According to r²SCAN+rVV10, Fr5Br4Cl (Immm) has a mean net atomic charge of Fr from Bader analysis of 0.85 e, a mean net atomic charge of Br from Bader analysis of -0.84 e and a mean net atomic charge of Cl from Bader analysis of -0.87 e. At the r²SCAN level, K3TeO3F3 (R3) shows an electron density-of-states effective mass of 0.78 m_e, an effective DOS Nc (T = 300 K) of 1.7e+19 per cm³, a spacing of the two lowest CBs of 3.24 eV, a hole mass of 50 m_e, a mh* (DOS) of 39 m_e and an effective valence band density of states (300 K) of 6.2e+21 per cm³.